Tl6SBr4 (P4/mnc): theory against experiment

Formation energy
- calculated, r2SCAN+rVV10: -0.821 eV/atom
- experiment: -791.3 kJ/mol, or -0.7456 eV/atom (formation enthalpy, 298 K, EMF)